Calculated properties

Crystal  Space group  Case  Theory  Result
YScN2  #59  -0.75% biaxial strain in the (001) plane  HSE06 hybrid DFT  theoretical lowest direct band-gap energy E_dir 0.939 eV
RbSrH2F  #123  on the lattice of RbCaH2F  CAM-B3LYP  theoretical lowest direct band-gap energy E_dir 6.571 eV
Ga5N2As3  #119  -  B1WC  theoretical lowest direct band-gap energy E_dir 0.816 eV
Ag2CuTaTe4  #111  at 3 GPa  rev-vdW-DF2  theoretical lowest direct band-gap energy E_dir 1.507 eV
LiRhSe2  #166  -  HSE06 hybrid DFT  theoretical lowest direct band-gap energy E_dir 1.873 eV; median optical transition energy 3.644 eV
RbKAg2Se2  P-3m1  -  HSE06 hybrid DFT  theoretical lowest direct band-gap energy E_dir 1.100 eV
AlGaV2O8  C2/m  -  HSE06 hybrid DFT  theoretical lowest direct band-gap energy E_dir 4.937 eV
Ba3Bi2  #164  -  HSE12s  theoretical lowest direct band-gap energy E_dir 0.792 eV
Na2CdCl4  Cmmm  on the lattice of Na2MgCl4  WC  theoretical lowest direct band-gap energy E_dir 3.977 eV
InAl3P2Sb2  #160  -  HSE12s  theoretical lowest direct band-gap energy E_dir 1.160 eV
ordered Mg0.375Zn0.625O  #156  -  HSE06 hybrid DFT  theoretical lowest direct band-gap energy E_dir 3.088 eV
ZrRu2Si  #225  -1% uniaxial strain along [001]  MGGAC  theoretical lowest direct band-gap energy E_dir 0.523 eV
AlBNP  #156  -1% uniaxial strain along [1-100]  DD-PBE0  theoretical lowest direct band-gap energy E_dir 2.151 eV
GaAlB2P4  #38  on the lattice of GaAlB2As4  HSE06 hybrid DFT  theoretical lowest direct band-gap energy E_dir 1.815 eV
Ba2Bi2O2S3  #12  -2.25% biaxial strain in the (100) plane  r2SCAN0  theoretical lowest direct band-gap energy E_dir 3.276 eV
MgCd4S2Se3  Imm2  -1.5% biaxial strain in the (001) plane  HSE06 hybrid DFT  theoretical lowest direct band-gap energy E_dir 1.944 eV